Within DFT (r2SCAN), strontium molybdate(VI) (SrMoO$_4$) (R$\bar{3}$m, rhombohedral) (constrained to the SrUO$_4$ lattice) (remark: doubtful) is found to have a mean electronic relative permittivity of 12.93 and a long-wavelength refractive index (mean over directions) of 3.596. As measured, unstrained SrMoO4 (I41/a) has a refractive index of 1.91 (at 589 nm). Mg$_4$N$_2$Se (Cmcm, orthorhombic) was studied in DFT (r2SCAN), where its density equals 3.465 g/cm³, its mean distance to the nearest neighbour equals 2.199 Å, its lattice constant a equals 3.342 Å, its lattice constant b equals 10.95 Å, its lattice constant c equals 10.70 Å and its mean distance from the Mg site to its first shell of neighbours equals 2.200 Å.